Simulation summary

Within DFT-r2SCAN, the (0001) surface of Sr3Cr2O8 (space group R-3m) (ending in Sr over 3 O) is found to have a shift of the outer Sr atoms toward the vacuum, relative to the slab midplane of -0.16 Å. A (10-10)-oriented surface of C14 MoFe2 (outermost layer Mo2Fe, subsurface 2 Fe) was studied in DFT-r2SCAN, where its shift of the outer Mo atoms toward the vacuum, relative to the slab midplane equals -0.34 Å and its shift of the outer Fe atoms toward the vacuum, relative to the slab midplane equals 0.12 Å. Within r2SCAN+rVV10, a (011)-oriented surface of LiHSO4 (lithium bisulfate) (space group P21/c) (outermost layer HO, subsurface O) is found to have a shift of the outer O atoms toward the vacuum, relative to the slab midplane of -0.26 Å and a shift of the outer H atoms toward the vacuum, relative to the slab midplane of -0.18 Å. Within DFT-r2SCAN, a (010)-oriented surface of La6Si7Br3 (space group Pmmn) (outermost layer La, subsurface Br) is found to have a shift of the outer La atoms toward the vacuum, relative to the slab midplane of -0.21 Å. Within DFT-r2SCAN, a (100)-oriented surface of Cu5Cr2O10 (space group P-1) (outermost layer Cu, subsurface O) is found to have a shift of the outer Cu atoms toward the vacuum, relative to the slab midplane of -0.66 Å. Within DFT-r2SCAN, a (101)-oriented surface of YPS (space group Pnma) (outermost layer Y, subsurface Y and S) is found to have a shift of the outer Y atoms toward the vacuum, relative to the slab midplane of -0.34 Å. Within DFT-r2SCAN, a (210)-oriented surface of WCoB (space group Pnma) (outermost layer B, subsurface W) is found to have a shift of the outer B atoms toward the vacuum, relative to the slab midplane of -0.10 Å. Within DFT-r2SCAN, a (100)-oriented surface of Heusler Ni2TiSn (outermost layer a half layer of Ni, subsurface TiSn) is found to have a shift of the outer Ni atoms toward the vacuum, relative to the slab midplane of -0.31 Å. A (130)-oriented surface of C10H8N6Se2Zn (space group Cmce) (outermost layer H, subsurface HSe, C2H (out of C4H2N), N, C, C2HN (out of C4H2N), H, N, Zn, N and HSe) was studied in r2SCAN+rVV10, where its shift of the outer H atoms toward the vacuum, relative to the slab midplane equals 0.24 Å. Within DFT-r2SCAN, a (101)-oriented surface of RuAl2 (space group I4/mmm) (outermost layer Al, subsurface Ru) is found to have a shift of the outer Al atoms toward the vacuum, relative to the slab midplane of -0.09 Å. A (311)-oriented surface of C15 HoIr2 (outermost layer a half layer of Ir, subsurface Ho) was studied in DFT-r2SCAN, where its shift of the outer Ir atoms toward the vacuum, relative to the slab midplane equals -0.34 Å. The (102) surface of Ba2TmCu3O6 (space group P4/mmm) (ending in half a plane of Tm over O) was studied in DFT-r2SCAN, where its shift of the outer Tm atoms toward the vacuum, relative to the slab midplane equals -0.28 Å. A (111)-oriented surface of Au4In (space group C2/m) (outermost layer Au4In, subsurface Au4In) was studied in DFT-r2SCAN, where its shift of the outer Au atoms toward the vacuum, relative to the slab midplane equals -0.01 Å and its shift of the outer In atoms toward the vacuum, relative to the slab midplane equals 0.21 Å. A (10-10)-oriented surface of BiHfSbO6 (space group P-31c) (outermost layer a half layer of Bi2O4, subsurface HfSb) was studied in DFT-r2SCAN, where its shift of the outer Bi atoms toward the vacuum, relative to the slab midplane equals -0.18 Å. Within r2SCAN+rVV10, the (001) surface of SnS2O6F2 (space group P21/c) (ending in O over O, S, F, O, F and Sn) is found to have a shift of the outer O atoms toward the vacuum, relative to the slab midplane of -0.68 Å. A (011)-oriented surface of Rb2AgNbS4 (space group Fddd) (outermost layer Rb, subsurface S) was studied in r2SCAN+rVV10, where its shift of the outer Rb atoms toward the vacuum, relative to the slab midplane equals -0.22 Å. Within DFT-r2SCAN, the (010) surface of BaRuO4 (space group P21/c) (ending in half a plane of O over O, BaRuO, O, O, BaRuO, O, 2 O and O) is found to have a shift of the outer O atoms toward the vacuum, relative to the slab midplane of -0.08 Å. Within DFT-r2SCAN, the (101) surface of Ir2Si (space group Pnma) (ending in Si over Ir) is found to have a shift of the outer Si atoms toward the vacuum, relative to the slab midplane of -0.20 Å. A (111)-oriented surface of Zr6In2N (space group Fm-3m) (outermost layer Zr3In, subsurface N) was studied in DFT-r2SCAN, where its shift of the outer In atoms toward the vacuum, relative to the slab midplane equals 0.15 Å and its shift of the outer Zr atoms toward the vacuum, relative to the slab midplane equals -0.02 Å. A (010)-oriented surface of Ca2RhCuIn (space group Imm2) (outermost layer Ca, subsurface RhCuIn) was studied in DFT-r2SCAN, where its shift of the outer Ca atoms toward the vacuum, relative to the slab midplane equals -0.15 Å. A (010)-oriented surface of La6Mg5Ga (space group Cmmm) (outermost layer Mg, subsurface Mg and 2 La) was studied in DFT-r2SCAN, where its shift of the outer Mg atoms toward the vacuum, relative to the slab midplane equals 0.29 Å. Within DFT-r2SCAN, a (112)-oriented surface of Mn2Ni3Pt3 (space group Pmmm) (outermost layer Mn2Ni3Pt3, subsurface Mn2Ni3Pt3) is found to have a shift of the outer Pt atoms toward the vacuum, relative to the slab midplane of -0.01 Å, a shift of the outer Mn atoms toward the vacuum, relative to the slab midplane of 0.07 Å and a shift of the outer Ni atoms toward the vacuum, relative to the slab midplane of -0.09 Å. A (001)-oriented surface of Fe7Sn8 (space group P2/m) (outermost layer a half layer of Fe, subsurface Sn) was studied in DFT-r2SCAN, where its shift of the outer Fe atoms toward the vacuum, relative to the slab midplane equals -0.28 Å. A (001)-oriented surface of aragonite-type lanthanum orthoborate (outermost layer O, subsurface La) was studied in DFT-r2SCAN, where its shift of the outer O atoms toward the vacuum, relative to the slab midplane equals 0.06 Å.